First-principles data

- MnZrF6·5H2O (C2): PBEsol+U optical dielectric constant 2.38, lowest optical phonon frequency 68 cm^-1, top of the phonon spectrum at Γ with the LO–TO correction applied 3535 cm^-1, highest principal index of refraction 1.56, maximum principal value of the zirconium Born effective charge tensor 4.97 e
- GaNaTe2 (Pna21): r²SCAN optical dielectric constant 6.00, lowest optical phonon frequency ω_opt(Γ) 30 cm^-1, top of the phonon spectrum at Γ with the LO–TO correction applied 238 cm^-1, average frequency of the IR-active modes 136 cm^-1
- Ca2Nb2O7 (Pna21): r²SCAN optical dielectric constant 4.68, lowest optical phonon frequency ω_opt(Γ) 46 cm^-1, top of the phonon spectrum at Γ with the LO–TO correction applied 926 cm^-1, average frequency of the IR-active modes 100 cm^-1
- Rb3ReO5 (P21): r2SCAN0 optical dielectric constant 2.46, lowest optical phonon frequency ω_opt(Γ) 28 cm^-1, top of the phonon spectrum at Γ with the LO–TO correction applied 928 cm^-1
- tetragonal DyNbO4: r²SCAN optical dielectric constant 4.45, lowest optical phonon frequency ω_opt(Γ) 106 cm^-1, top of the phonon spectrum at Γ with the LO–TO correction applied 828 cm^-1, average frequency of the IR-active modes 179 cm^-1
- BaO4SrZn2 (Amm2): r²SCAN optical dielectric constant 4.01, lowest optical phonon frequency ω_opt(Γ) 37 cm^-1, top of the phonon spectrum at Γ with the LO–TO correction applied 669 cm^-1, average frequency of the IR-active modes 45 cm^-1
- SrS2O6 (R-3): r²SCAN optical dielectric constant 2.77, lowest optical phonon frequency ω_opt(Γ) 51 cm^-1, top of the phonon spectrum at Γ with the LO–TO correction applied 1310 cm^-1
- Cs2Er2O12SiW2 (P212121): PBE0 optical dielectric constant 2.78
- Ca9Hg11O20 (P-1): r2SCAN0 optical dielectric constant 2.94, lowest optical phonon frequency ω_opt(Γ) 3 cm^-1, top of the phonon spectrum at Γ with the LO–TO correction applied 758 cm^-1
- Li2O2 (P-6): r²SCAN optical dielectric constant 2.75, lowest optical phonon frequency 89 cm^-1, top of the phonon spectrum at Γ with the LO–TO correction applied 880 cm^-1, Pekar factor 1/ε∞ − 1/ε_0 0.255
- AgAuCl2 (R-3m): HSEsol optical dielectric constant 3.81, lowest optical phonon frequency ω_opt(Γ) 58 cm^-1, top of the phonon spectrum at Γ with the LO–TO correction applied 357 cm^-1
- WMoO6 (P21/c): r2SCAN+U optical dielectric constant 5.36, lowest optical phonon frequency 38 cm^-1, top of the phonon spectrum at Γ with the LO–TO correction applied 1052 cm^-1, highest principal index of refraction 2.52, maximum principal value of the molybdenum Born effective charge tensor 9.89 e
- Ca2O10Si2SnTi (P-1): HSE optical dielectric constant 3.37, lowest optical phonon frequency ω_opt(Γ) 70 cm^-1, top of the phonon spectrum at Γ with the LO–TO correction applied 1027 cm^-1
- GeN4SnZn2 (I-4): r2SCANh optical dielectric constant 5.88, lowest optical phonon frequency ω_opt(Γ) 160 cm^-1, top of the phonon spectrum at Γ with the LO–TO correction applied 778 cm^-1
- CdLi5NbRh4Sc4Sn5 (I-4): r2SCANh optical dielectric constant 21.86, lowest optical phonon frequency ω_opt(Γ) 84 cm^-1, top of the phonon spectrum at Γ with the LO–TO correction applied 420 cm^-1
- Cu3GeLi5O12Ti3 (P-1): r2SCANh optical dielectric constant 5.02, lowest optical phonon frequency ω_opt(Γ) 72 cm^-1, top of the phonon spectrum at Γ with the LO–TO correction applied 802 cm^-1, birefringence Δn at zero frequency 1.95, lowest polar transverse optical phonon frequency ωTO 87 cm^-1
- BHO2 (P21/c): r²SCAN optical dielectric constant 2.35, lowest optical phonon frequency ω_opt(Γ) 77 cm^-1, top of the phonon spectrum at Γ with the LO–TO correction applied 3382 cm^-1
- O6TiZr2 (Pbcn): r²SCAN optical dielectric constant 5.42, lowest optical phonon frequency ω_opt(Γ) 71 cm^-1, top of the phonon spectrum at Γ with the LO–TO correction applied 844 cm^-1
- O13Si2W3 (P-1): r2SCAN+U optical dielectric constant 4.00, lowest optical phonon frequency 38 cm^-1, top of the phonon spectrum at Γ with the LO–TO correction applied 1280 cm^-1, highest principal index of refraction 2.11, maximum principal value of the tungsten Born effective charge tensor 10.53 e
- As2NiO4 (P42/mbc): HSE06, on the structure from r2SCAN+U optical dielectric constant 3.91
- O6TiV2 (P42/mnm): HSE06, on the structure from r2SCAN+U optical dielectric constant 7.14
- BaNbO6Ta (P-3): r2SCANh optical dielectric constant 3.66, lowest optical phonon frequency ω_opt(Γ) 33 cm^-1, top of the phonon spectrum at Γ with the LO–TO correction applied 809 cm^-1
- CuCrS2 (P63mc): HSE06, on the structure from r2SCAN+rVV10 optical dielectric constant 9.83
- O4WZn (C2/m): r2SCANh optical dielectric constant 4.26, lowest optical phonon frequency ω_opt(Γ) -38 cm^-1, top of the phonon spectrum at Γ with the LO–TO correction applied 1047 cm^-1
- B8 BeS: HSE optical dielectric constant 8.07, lowest optical phonon frequency ω_opt(Γ) -240 cm^-1, top of the phonon spectrum at Γ with the LO–TO correction applied 608 cm^-1
- BaO6Ta2 (P-31m): r2SCANh optical dielectric constant 3.56, lowest optical phonon frequency ω_opt(Γ) 26 cm^-1, top of the phonon spectrum at Γ with the LO–TO correction applied 787 cm^-1
- Mg3S4V (Pm-3m): HSE06, on the structure from r2SCAN+rVV10 optical dielectric constant 5.43
- Hf3Se5Te (P31m): r²SCAN optical dielectric constant 10.00
- LaMg3Sb3 (P63/mmc): HSEsol optical dielectric constant 10.42, lowest optical phonon frequency ω_opt(Γ) -74 cm^-1, top of the phonon spectrum at Γ with the LO–TO correction applied 320 cm^-1
- O8Ru3Sr2 (C2/m): HSE06, on the structure from r2SCAN optical dielectric constant 5.21
- AlAs4CdGaSi (I-4): r2SCANh optical dielectric constant 10.13, lowest optical phonon frequency ω_opt(Γ) 70 cm^-1, top of the phonon spectrum at Γ with the LO–TO correction applied 399 cm^-1
- AlLaN2 (I-42d): HSE optical dielectric constant 6.34, lowest optical phonon frequency ω_opt(Γ) 141 cm^-1, top of the phonon spectrum at Γ with the LO–TO correction applied 775 cm^-1